DFT results

| crystal | symmetry | case | method | remark | result |
|---|---|---|---|---|---|
| Nb(CH3)2Cl2 adsorbed on Si-terminated NbSi2(10-12) | - | - | rev-vdW-DF2 | the surface itself rearranges; some starts fell apart, so it may be short-lived | shortest bond from adsorbate Nb to surface Si 2.51 Å; shortest bond from adsorbate Nb to surface Nb 3.18 Å; shortest bond from adsorbate C to surface Si 1.93 Å; shortest bond from adsorbate Cl to surface Nb 2.48 Å; longest Nb-C bond length within the adsorbate 2.70 Å; longest Nb-Cl bond length within the adsorbate 2.57 Å |
| Nb4N3 | I4/mmm | Co migration by the vacancy mechanism, on Nb's site, paired with a vacancy of Nb | r²SCAN | - | Bader charge of Co (in the lowest state) 0.37 e; magnetic moment of Co (in the lowest state) 1.96 μB; relaxation volume (in the lowest state) -5.5 Å³; shortest Co-N distance (in the lowest state) 2.23 Å; shortest Co-Nb distance (in the lowest state) 2.83 Å |
| single gas-phase pair of neutral Cd and Au atoms | - | most stable electronic state found within the spin-unrestricted approach | scalar-relativistic Hartree-Fock | unlike r2SCAN's | net number of unpaired spins (0.5 Å apart) 3; net number of unpaired spins (1.2 Å apart) 3 |
| β-N4Si3 | #176 | Si-site P, q = +1, without phonon-carrier scattering, orientational average | HSE06 (partly with r2SCAN force constants) + T-matrix and Boltzmann transport | the same calculation in r2SCAN missed its lab check on dopants that give free carriers; the defect's scattering is probably a little low; this method makes the pure crystal's conductivity far too high | lattice thermal conductivity at 300 K (1e17 defects/cm³) 204 W/(m K); lattice thermal conductivity at 300 K (1e18 defects/cm³) 204 W/(m K); lattice thermal conductivity at 300 K (1e19 defects/cm³) 202 W/(m K); lattice thermal conductivity at 300 K (1e20 defects/cm³) 187 W/(m K); lattice thermal conductivity at 300 K (1e21 defects/cm³) 126 W/(m K) |
| Ge on W's site in free-standing monolayer 2H-WSe2 | - | - | HSE | such values missed their lab check | transition level above valence band (+1/0) 0.17 eV; transition level below conduction band (+1/0) 1.90 eV; transition level relative to the vacuum level (+1/0) -5.30 eV; transition level above valence band (0/-1) 1.03 eV; transition level below conduction band (0/-1) 1.05 eV; transition level relative to the vacuum level (0/-1) -4.44 eV |
| Al3Os2 | #139 | paired Os and Al vacancies | r2SCAN + transition-state theory with r2SCAN vibrations | this method missed its lab check on diffusion in compounds; a lower path may exist; uses lower magnetic states in which it wasn't relaxed; an unusually small prefactor, for which the harmonic approximation is untested | log10 of the defect's own diffusion coefficient in cm²/s at 300 °C (in the basal plane) -18.1 |
| B2 AlNi | - | Al-site Pt | r²SCAN | not checked against measurements | isotropic principal value of the elastic dipole (positive if it expands the crystal) 3.0 eV |
| model 2 of an amorphous SiO2 film on amorphous InGaZnO4 | - | O atom (bonded to 1 Si at 1.60 Å and 1 Zn at 1.91 Å with an angle of 124°; 3.2 Å from the defect's centre; 0.1 Å into the amorphous SiO2 from the interface) at an O vacancy with added 2 F (charge 0; 1.5 Å into the amorphous InGaZnO4 from the interface) in a stack | PBEsol ΔSCF on HSE06 geometries | atoms' shifts narrowly missed their lab check; one small model of the interface; includes a wider rearrangement of the stack; includes this model's interface dipole | core-level O 1s binding-energy shift (relative to the mean line inside the amorphous InGaZnO4 without the defect) -0.19 eV; initial-state part of the O 1s shift (relative to the mean line inside the amorphous InGaZnO4 without the defect) -1.03 eV; final-state (screening) part of the O 1s shift (relative to the mean line inside the amorphous InGaZnO4 without the defect) 0.84 eV |
| two H trapped at one O vacancy in amorphous In–Ga–Zn–O with an In:Ga:Zn cation ratio of 1:1:2 | - | site average | r²SCAN | a learned potential made the glass; not checked against measurements; the RPA puts such levels lower in energy | transition level below conduction band (+2/0) -0.57 eV; transition level below conduction band (+2/0, after any downhill hop at each charge) -0.49 eV |
| α-Al2O3 | #167 | N-H pair (N_O–H_i), charge +1, C1 symmetry, local vibrational mode: the highest of 2, mainly a stretch of N-H | HSE06 at r2SCAN's lattice | - | harmonic wavenumber 3330 cm-1 |
| CCCHCHCH ring adsorbed on Ru(10-11) | - | - | rev-vdW-DF2 | - | net Bader charge on the adsorbate -0.80 e; work function change on adsorption (one adsorbate per 0.93 nm²) -0.41 eV; highest harmonic wavenumber of the adsorbate 3079 cm-1 |
| gas-phase reaction Al(NMe2)2(OiPr) → Al(NMe2)2 + OiPr | - | - | PBE0-D3(BJ) | not checked against measurements | bond dissociation enthalpy at 298 K 459.4 kJ/mol; reaction entropy at 298 K and 1 bar 188 J/(mol K) |